Relaxed structures from a DFT study of anatase TiO2 with 1 Y for Ti and 1 Sb for Ti in 16 formula units; lowest arrangement found, stress-free

They can include metastable forms, forms that only their symmetry keeps from distorting, and reference structures, such as a clean host or a free molecule. Many lattices were held, and may come from another functional. Learned potentials proposed many of the starting structures, and made any amorphous part.

A crystal, started in the anatase structure (32 O, 1 Sb, 14 Ti and 1 Y atoms), loosely relaxed in PBEsol with the lattice free:
48
Lattice="7.5999 -0.0003 0.013 -0.0003 7.612 0.0028 0.016 0.0034 9.7582" pbc="T T T"
Ti 3.78 7.571 0.024
O 7.584 5.703 0.445
O 7.587 1.884 0.46
O 3.775 1.767 0.588
O 3.778 5.844 0.626
O 7.594 3.802 1.978
O 7.579 7.594 2.009
O 3.778 3.821 2.244
O 3.788 7.579 2.185
Ti 7.581 1.9 2.39
Ti 7.582 5.702 2.455
Sb 3.782 1.883 2.566
Ti 3.783 5.706 2.591
O 1.833 1.884 2.92
O 5.731 1.895 2.923
O 1.857 5.706 2.912
O 5.706 5.696 2.919
O 3.782 1.876 4.54
O 7.576 1.881 4.476
O 3.781 5.747 4.524
O 7.578 5.734 4.471
Ti 1.839 5.719 4.886
Ti 5.694 5.714 4.899
Ti 1.794 1.882 4.971
Ti 5.745 1.883 4.985
O 1.851 3.811 5.246
O 5.726 3.811 5.262
O 1.849 7.606 5.319
O 5.706 7.606 5.333
O 1.889 1.878 6.875
O 5.71 1.882 6.889
O 1.897 5.736 6.872
O 5.701 5.733 6.888
Ti 1.982 3.824 7.212
Ti 5.827 3.826 7.236
Ti 1.898 7.588 7.333
Ti 5.704 7.588 7.343
O 0.012 3.828 7.524
O 3.796 3.819 7.497
O 3.797 7.61 7.792
O 7.597 7.611 7.773
O 1.761 3.781 9.143
O 5.853 3.776 9.173
O 1.889 7.593 9.324
O 5.702 7.594 9.334
Y 3.806 3.84 9.716
Ti 7.61 3.813 9.726
Ti 7.598 7.582 9.772

A crystal, started in the anatase structure (32 O, 1 Sb, 14 Ti and 1 Y atoms), loosely relaxed in PBEsol with the lattice free:
48
Lattice="7.613 -0.0004 0.0038 -0.0004 7.6179 0.0102 0.0047 0.0126 9.7396" pbc="T T T"
Ti 3.809 0.019 0.003
Ti 3.809 3.791 0.008
O 0.034 1.904 0.176
O 0.07 5.719 0.253
O 3.828 5.71 0.44
O 3.833 1.902 0.458
O 7.577 3.942 1.842
O 7.577 7.494 1.832
O 3.783 3.804 1.998
O 3.782 7.613 2.001
Ti 0.058 5.719 2.317
Y 7.603 1.909 2.441
Ti 3.744 5.713 2.373
Ti 3.778 1.904 2.48
O 1.904 5.713 2.871
O 5.698 5.714 2.882
O 2.031 1.891 3.049
O 5.553 1.891 3.028
O 0.033 5.718 4.402
O 3.77 5.707 4.43
O 0.003 1.902 4.681
O 3.783 1.913 4.656
Ti 5.563 1.9 4.931
Ti 1.9 5.709 4.949
Sb 5.711 5.71 4.879
Ti 1.795 1.898 4.984
O 5.705 0.009 5.339
O 5.715 3.794 5.346
O 1.9 3.825 5.355
O 1.908 7.594 5.359
O 1.956 5.708 6.898
O 5.712 5.709 6.883
O 1.937 1.9 6.969
O 5.704 1.899 6.956
Ti 1.958 3.785 7.315
Ti 1.958 7.607 7.32
Ti 5.741 0.029 7.38
Ti 5.743 3.755 7.384
O 0.027 3.841 7.681
O 3.829 3.805 7.747
O 0.027 7.593 7.682
O 3.829 7.609 7.75
O 1.953 3.822 9.307
O 5.717 3.839 9.302
O 1.956 7.625 9.309
O 5.715 7.612 9.305
Ti 0.047 0.097 9.639
Ti 0.046 3.911 9.649

A crystal, started in the anatase structure (Ti14YSbO32), loosely relaxed in PBEsol with the lattice free:
{"group": "C2", "cell": {"a": 10.766, "b": 10.766, "c": 9.753, "beta": 90.01}, "sites": [["O", "4c", 0.0012, 0.7454, 0.2962], ["O", "4c", 0.0017, 0.4966, 0.204], ["O", "4c", 0.0032, 0.2499, 0.2965], ["O", "4c", 0.0036, 0.0002, 0.2302], ["O", "4c", 0.1235, 0.3753, 0.4552], ["O", "4c", 0.1246, 0.3711, 0.043], ["O", "4c", 0.1247, 0.6203, 0.9555], ["O", "4c", 0.1258, 0.1257, 0.5377], ["O", "4c", 0.1259, 0.6215, 0.545], ["O", "4c", 0.1292, 0.8742, 0.4613], ["O", "4c", 0.1315, 0.8586, 0.0598], ["O", "4c", 0.1369, 0.1269, 0.9377], ["O", "4c", 0.2435, 0.2509, 0.7731], ["O", "4c", 0.2456, 0.4996, 0.7033], ["O", "4c", 0.2498, 0.4969, 0.2971], ["O", "4c", 0.2498, 0.7475, 0.799], ["Sb", "2b", 0, 0.7486, 0.5], ["Ti", "2a", 0, 0.4939, 0], ["Ti", "2b", 0, 0.2535, 0.5], ["Ti", "4c", 0.1161, 0.1178, 0.7393], ["Ti", "4c", 0.1258, 0.3708, 0.2503], ["Ti", "4c", 0.1259, 0.6193, 0.7576], ["Ti", "4c", 0.1397, 0.8691, 0.2533], ["Ti", "4c", 0.2472, 0.2461, 0.9956], ["Ti", "4c", 0.2496, 0.5012, 0.4942], ["Y", "2a", 0, 0.9961, 0]]}

A crystal, started in the anatase structure (Ti14YSbO32), loosely relaxed in PBEsol with the lattice free:
{"group": "Pm", "cell": {"a": 7.605, "b": 7.636, "c": 9.72, "beta": 90.22}, "sites": [["O", "1a", 0.0006, 0, 0.7926], ["O", "1a", 0.2454, 0, 0.5426], ["O", "1a", 0.2468, 0, 0.9533], ["O", "1a", 0.4911, 0, 0.2065], ["O", "1a", 0.4918, 0, 0.7929], ["O", "1a", 0.7465, 0, 0.5273], ["O", "1a", 0.7468, 0, 0.9481], ["O", "1a", 0.9971, 0, 0.2055], ["O", "1b", 0.0186, 0.5, 0.8117], ["O", "1b", 0.2473, 0.5, 0.5457], ["O", "1b", 0.2493, 0.5, 0.9828], ["O", "1b", 0.4773, 0.5, 0.8142], ["O", "1b", 0.4938, 0.5, 0.2157], ["O", "1b", 0.7457, 0.5, 0.5188], ["O", "1b", 0.7464, 0.5, 0.9839], ["O", "1b", 0.9978, 0.5, 0.2146], ["O", "2c", 0.2445, 0.2469, 0.2913], ["O", "2c", 0.2468, 0.25, 0.7026], ["O", "2c", 0.4923, 0.2501, 0.4523], ["O", "2c", 0.4959, 0.2466, 0.0473], ["O", "2c", 0.7451, 0.2403, 0.6875], ["O", "2c", 0.7451, 0.2432, 0.2859], ["O", "2c", 0.9987, 0.2513, 0.4522], ["O", "2c", 0.9992, 0.2471, 0.0464], ["Sb", "1a", 0.7459, 0, 0.7392], ["Ti", "1a", 0.003, 0, 0.0049], ["Ti", "1a", 0.2463, 0, 0.7419], ["Ti", "1a", 0.4911, 0, 0.0053], ["Ti", "1b", 0.0163, 0.5, 0.0107], ["Ti", "1b", 0.2483, 0.5, 0.7526], ["Ti", "1b", 0.5088, 0.5, 0.0128], ["Ti", "2c", 0.2456, 0.2526, 0.4993], ["Ti", "2c", 0.4888, 0.2495, 0.2489], ["Ti", "2c", 0.7459, 0.2558, 0.4823], ["Ti", "2c", 0.9969, 0.2501, 0.2481], ["Y", "1b", 0.7477, 0.5, 0.756]]}

A crystal, started in the anatase structure (Ti14YSbO32), relaxed in PBEsol with the lattice free:
{"group": "C2", "cell": {"a": 10.763, "b": 10.763, "c": 9.75, "beta": 90.2}, "sites": [["O", "4c", 0.0003, 0.2498, 0.2049], ["O", "4c", 0.0004, 0.7494, 0.2324], ["O", "4c", 0.001, 0.4988, 0.7023], ["O", "4c", 0.0019, 0.0008, 0.298], ["O", "4c", 0.1235, 0.1271, 0.457], ["O", "4c", 0.1237, 0.3743, 0.5433], ["O", "4c", 0.127, 0.1224, 0.0462], ["O", "4c", 0.127, 0.8774, 0.5353], ["O", "4c", 0.1273, 0.3767, 0.9543], ["O", "4c", 0.1277, 0.6227, 0.4644], ["O", "4c", 0.1322, 0.8832, 0.9352], ["O", "4c", 0.1344, 0.6167, 0.0631], ["O", "4c", 0.2484, 0.2508, 0.7023], ["O", "4c", 0.2496, 0.2478, 0.2981], ["O", "4c", 0.2499, 0.9988, 0.775], ["O", "4c", 0.25, 0.9992, 0.2031], ["Sb", "2a", 0, 0.2497, 0], ["Ti", "2b", 0, 0.0018, 0.5], ["Ti", "2b", 0, 0.5022, 0.5], ["Ti", "4c", 0.1189, 0.8691, 0.7385], ["Ti", "4c", 0.1287, 0.3786, 0.7429], ["Ti", "4c", 0.1295, 0.1205, 0.2571], ["Ti", "4c", 0.1307, 0.6194, 0.261], ["Ti", "4c", 0.2495, 0.9993, 0.9868], ["Ti", "4c", 0.2498, 0.7519, 0.5001], ["Y", "2a", 0, 0.749, 0]]}

A crystal, started in the anatase structure (Ti14YSbO32), relaxed in r2SCAN+rVV10 with the lattice free:
{"group": "C2", "cell": {"a": 10.774, "b": 10.773, "c": 9.722, "beta": 90.21}, "sites": [["O", "4c", 0.0004, 0.2498, 0.2047], ["O", "4c", 0.0005, 0.7495, 0.2336], ["O", "4c", 0.0008, 0.4986, 0.703], ["O", "4c", 0.0019, 0.0011, 0.2974], ["O", "4c", 0.1235, 0.1271, 0.4572], ["O", "4c", 0.1238, 0.3745, 0.5431], ["O", "4c", 0.1263, 0.123, 0.0445], ["O", "4c", 0.1266, 0.376, 0.9559], ["O", "4c", 0.1269, 0.8774, 0.5349], ["O", "4c", 0.1277, 0.6228, 0.4648], ["O", "4c", 0.1325, 0.8831, 0.936], ["O", "4c", 0.1345, 0.6161, 0.0626], ["O", "4c", 0.248, 0.2507, 0.703], ["O", "4c", 0.2495, 0.248, 0.2974], ["O", "4c", 0.2496, 0.9989, 0.7739], ["O", "4c", 0.25, 0.4992, 0.7971], ["Sb", "2a", 0, 0.2497, 0], ["Ti", "2b", 0, 0.0022, 0.5], ["Ti", "2b", 0, 0.5023, 0.5], ["Ti", "4c", 0.119, 0.8693, 0.7385], ["Ti", "4c", 0.1283, 0.3784, 0.7435], ["Ti", "4c", 0.1294, 0.1207, 0.2565], ["Ti", "4c", 0.1309, 0.6194, 0.2609], ["Ti", "4c", 0.2494, 0.9991, 0.9873], ["Ti", "4c", 0.2499, 0.7521, 0.5001], ["Y", "2a", 0, 0.7487, 0]]}

A crystal, started in the anatase structure (Ti14YSbO32), relaxed in LDA with the lattice free:
{"group": "C2", "cell": {"a": 10.676, "b": 10.673, "c": 9.671, "beta": 90.19}, "sites": [["O", "4c", 0.0003, 0.2498, 0.7946], ["O", "4c", 0.0006, 0.7483, 0.7673], ["O", "4c", 0.0011, 0.0006, 0.2977], ["O", "4c", 0.0018, 0.4988, 0.7026], ["O", "4c", 0.1234, 0.1265, 0.4572], ["O", "4c", 0.1235, 0.3734, 0.5428], ["O", "4c", 0.1269, 0.1229, 0.0464], ["O", "4c", 0.1272, 0.3772, 0.9547], ["O", "4c", 0.1273, 0.8771, 0.5351], ["O", "4c", 0.1278, 0.6221, 0.4647], ["O", "4c", 0.1302, 0.8853, 0.9357], ["O", "4c", 0.1363, 0.619, 0.0632], ["O", "4c", 0.248, 0.4969, 0.2246], ["O", "4c", 0.2487, 0.2502, 0.7024], ["O", "4c", 0.2493, 0.2475, 0.2975], ["O", "4c", 0.2493, 0.9987, 0.203], ["Sb", "2a", 0, 0.25, 0], ["Ti", "2b", 0, 0.0005, 0.5], ["Ti", "2b", 0, 0.5006, 0.5], ["Ti", "4c", 0.1218, 0.8713, 0.7387], ["Ti", "4c", 0.1277, 0.6218, 0.261], ["Ti", "4c", 0.1289, 0.3783, 0.7429], ["Ti", "4c", 0.129, 0.1203, 0.2568], ["Ti", "4c", 0.2495, 0.9995, 0.9869], ["Ti", "4c", 0.2499, 0.7504, 0.5002], ["Y", "2a", 0, 0.7492, 0]]}
